Formula, Symmetry, Case, Theory, Result
RhCu4Al5, C2/m, +4.5% biaxial strain in the (010) plane, HISS, electronic density of states near the Fermi level (within about 0.2 eV) 0.223 states/eV per atom; energy relative to the unstrained structure 39.35 meV per atom; ⟨σ∥⟩ (tension positive) 8.743 GPa
GaHf2Nb, "Cmcm, orthorhombic", constrained to the Hf2NbAl lattice, optPBE-vdW, electronic density of states near the Fermi level (within about 0.2 eV) 0.866 states/eV per atom